DFT (PBEsol) gives Pt₇Co (Fm3̄m) (ferromagnetic (111) sheets with alternating magnetization) (remark: doubtful) an energy relative to the ferromagnetic start of 69.52 meV per Co atom.